Calculated properties

PBEsol run on Ti₂Mo₃ (112̄0) (space group R3̄m), 8.8 Å thick film finished: surface energy = 2.6 J m-2
HSE06 run on AgZnGaTe₃ (space group P1) finished: calculated energy gap = 0.9 eV
r2SCAN0 run on WMo₃S₃Se₅ (space group P1), neutral Se-on-S antisite defect (site 3 of 3), supercell of 24 atoms finished: calculated widest band gap in the vicinity of the Fermi level = 2.283 eV, calculated E_LUMO − E_HOMO = 2.283 eV
HSE06 run on InGa₄Sb₅ (100) (space group I4̄), 19.6 Å thick film finished: valence band maximum below the vacuum level = 4.9 eV